{"formula": "CsAuCdSe2", "sg": "Cmme", "case": "+1.5% biaxial strain in the (001) plane", "xc": "WC", "V/N [Å³ per atom]": 30.3}
{"formula": "TiAg", "sg": "#51", "case": "(010)-plane biaxial strain: +2.4%", "xc": "LAK", "magnetic moment per atom [μB per atom]": 0.68}